| Crystal | System | Theory | Remark | Result |
|---|---|---|---|---|
| hydroxylated hexagonal La2O3(0001), with 10.0 OH per nm² | butanethiol adsorbed, 1.20 nm² cell, gas at 10 Pa | transition-state theory on r2SCAN+rVV10 | not checked against measurements; includes a rearrangement of the surface; the slab has a lower form; the surface has many forms, and lower ones may exist | log10 of the equilibrium fractional coverage of the molecular (non-dissociated) precursor state at 250 °C, ignoring its reactions -6.1 |
| bare Ru(0001) slab | tetrakis(tert-butoxo)hafnium adsorbed on a full inhibitor layer of pyridine (bound by pyridine → pyridine*; 2.5 per nm²), less one molecule per cell,, at a gas pressure of 10 Pa, in a 1.57 nm² simulation cell | transition-state theory on r2SCAN+rVV10 | not checked against measurements; with estimated vibrations | log10 of the equilibrium fractional coverage of the molecular (non-dissociated) precursor state at 250 °C, ignoring its reactions -6.1 |
| OH-terminated a-WO3 (4.1 OH/nm²) as a model for tungsten native oxide | MoOF4 adsorbed, at a gas pressure of 10 Pa, in a 1.46 nm² simulation cell | transition-state theory on optB88-vdW//r2SCAN+rVV10 | not checked against measurements; one patch of a glass that a learned potential made | log10 of the equilibrium fractional coverage of the molecular (non-dissociated) precursor state at 250 °C, ignoring its reactions -4.5 |
| hydroxylated monoclinic ZrO2(-111), with 4.5 bridging OH per nm², carrying the product of O-H* + Ru(EtCp)2 → O-Ru(EtCp)* + EtCpH | H2 adsorbed, at a gas pressure of 10 Pa, in a 1.33 nm² simulation cell | transition-state theory on r2SCAN+rVV10 | not checked against measurements; the precursor's own reaction is doubtful | log10 of the equilibrium fractional coverage of the molecular (non-dissociated) precursor state at 250 °C, ignoring its reactions -9.3 |
| methylated amorphous SiO2 with 2.8 Si-CH3/nm² and 1.4 OH/nm² (model of SiOCH) | tris(acetylacetonato)ruthenium adsorbed on a full inhibitor layer of acetic acid (bound by AcOH + OH* → C2H3O2* + H2O; 0.7 per nm²), at a gas pressure of 10 Pa, in a 1.45 nm² simulation cell | transition-state theory on optB88-vdW//r2SCAN+rVV10 | not checked against measurements; crowded by its periodic images; one patch of a glass that a learned potential made; the slab may have a lower form; with estimated vibrations | log10 of the equilibrium fractional coverage of the molecular (non-dissociated) precursor state at 250 °C, ignoring its reactions -2.5 |
| bare W(110) slab | HfCl4 adsorbed on a full inhibitor layer of methanesulfonic acid (bound by MeSO3H → CH3SO3* + ½ H2; 6.1 per nm²), less one molecule per cell,, at a gas pressure of 10 Pa, in a 1.48 nm² simulation cell | transition-state theory on optB88-vdW//r2SCAN+rVV10 | not checked against measurements; with estimated vibrations | log10 of the equilibrium fractional coverage of the molecular (non-dissociated) precursor state at 250 °C, ignoring its reactions -2.2 |
| OH/NH-covered β-Si3N4(0001), with 6.0 OH nm⁻² and 6.0 NH nm⁻² | H2 adsorbed on a full inhibitor layer of (dimethylamino)trimethylsilane (bound by SiMe3(NMe2) + H* → SiC3H9* + C2H7N; 2.0 per nm²), at a gas pressure of 10 Pa, in a 1.50 nm² simulation cell | transition-state theory on HSE06-D3(BJ)//r2SCAN+rVV10 | r2SCAN+rVV10 missed its lab check on layers' densities and losses; the slab has a lower form | log10 of the equilibrium fractional coverage of the molecular (non-dissociated) precursor state at 250 °C, ignoring its reactions -6.8 |
| bare Cu(111) slab | (cyclopentadienyl)tris(dimethylamido)hafnium adsorbed on a full inhibitor layer of pivalic acid (bound by tBuCOOH → C5H9O2* + ½ H2; 3.4 per nm²), at a gas pressure of 10 Pa, in a 1.48 nm² simulation cell | transition-state theory on optB88-vdW//r2SCAN+rVV10 | not checked against measurements; with estimated vibrations | log10 of the equilibrium fractional coverage of the molecular (non-dissociated) precursor state at 250 °C, ignoring its reactions -8.0 |
| amorphous HfO2 with 6.7×10¹⁴ OH/cm² | MoO2Cl2 adsorbed on a full inhibitor layer of butylphosphonic acid (bound by BuPO3H2 + OH* → PC4H10O3* + H2O; 3.3 per nm²), less one molecule per cell,, at a gas pressure of 10 Pa, in a 1.19 nm² simulation cell | transition-state theory on optB88-vdW//r2SCAN+rVV10 | not checked against measurements; one patch of a glass that a learned potential made; with estimated vibrations | log10 of the equilibrium fractional coverage of the molecular (non-dissociated) precursor state at 400 °C, ignoring its reactions -6.5 |
| amorphous Al2O3 with 7.2 OH per nm² | bis(cyclopentadienyl)dihydridomolybdenum adsorbed on a full inhibitor layer of bis(dimethylamino)dimethylsilane (bound by SiMe2(NMe2)2 + H* → SiC4H12N* + C2H7N; 1.8 per nm²), 1.11 nm² cell, gas at 10 Pa | transition-state theory on ωB97M-V//r2SCAN+rVV10 | not checked against measurements; one patch of a glass that a learned potential made; the slab has a lower form; with estimated vibrations | log10 of the equilibrium fractional coverage of the molecular (non-dissociated) precursor state at 250 °C, ignoring its reactions -7.3 |
| amorphous Ta2O5 with 4.7×10¹⁴ OH/cm² | HfCl4 adsorbed on a full inhibitor layer of acetic acid (bound by AcOH + OH* → C2H3O2* + H2O; 3.9 per nm²), at a gas pressure of 10 Pa, in a 1.27 nm² simulation cell | transition-state theory on HSE06-D3(BJ)//r2SCAN+rVV10 | not checked against measurements; one patch of a glass that a learned potential made; the slab has a lower form; with estimated vibrations | log10 of the equilibrium fractional coverage of the molecular (non-dissociated) precursor state at 250 °C, ignoring its reactions 0.0 |
| bare TiN(100) | bis(cyclopentadienyl)ruthenium adsorbed on a full inhibitor layer of butylphosphonic acid (bound by BuPO3H2 → PC4H10O3* + ½ H2; 5.6 per nm²), less one molecule per cell,, 1.78 nm² cell, gas at 10 Pa | transition-state theory on r2SCAN+rVV10 | not checked against measurements; with estimated vibrations | log10 of the equilibrium fractional coverage of the molecular (non-dissociated) precursor state at 250 °C, ignoring its reactions -7.3 |
| Si(100)-(2×1), with one H on each dimer atom, carrying the product of MoO2Br2 → MoOBr2(H)* + O* (with what it took from the surface in brackets) | H2 adsorbed, at a gas pressure of 10 Pa, in a 1.18 nm² simulation cell | transition-state theory on optB88-vdW//r2SCAN+rVV10 | not checked against measurements | log10 of the equilibrium fractional coverage of the molecular (non-dissociated) precursor state at 250 °C, ignoring its reactions -7.0 |
| bare Mo(110) slab | Mo(CO)6 adsorbed on a full inhibitor layer of trimethoxy(phenyl)silane (bound by SiPh(OMe)3 → SiC9H13O3* + ½ H2; 1.3 per nm²), at a gas pressure of 10 Pa, in a 1.54 nm² simulation cell | transition-state theory on r2SCAN+rVV10 | not checked against measurements; with estimated vibrations | log10 of the equilibrium fractional coverage of the molecular (non-dissociated) precursor state at 250 °C, ignoring its reactions -8.3 |
| a-MoO3 with 4.1 OH/nm² (Mo native oxide model) | butylphosphonic acid adsorbed, at a gas pressure of 10 Pa, in a 1.46 nm² simulation cell | transition-state theory on optB88-vdW//r2SCAN+rVV10 | not checked against measurements; one patch of a glass that a learned potential made | log10 of the equilibrium fractional coverage of the molecular (non-dissociated) precursor state at 250 °C, ignoring its reactions 0.0 |
| amorphous TiO2 with 4.1×10¹⁴ OH/cm² | acetic acid adsorbed, at a gas pressure of 10 Pa, in a 1.46 nm² simulation cell | transition-state theory on HSE06-D3(BJ)//r2SCAN+rVV10 | not checked against measurements; one patch of a glass that a learned potential made | log10 of the equilibrium fractional coverage of the molecular (non-dissociated) precursor state at 250 °C, ignoring its reactions -1.8 |